Simulation summary

r2SCAN+rVV10 predicts that the etch step (*Ge)GeH(OH)2 → *GeH + Ge(OH)2(g) (Ge(OH)2 leaving) on H-terminated Ge(111) (one H per surface Ge atom) (lateral cell size: 1.25 nm²) has a length of the new Ge-H bond in the product of 1.54 Å.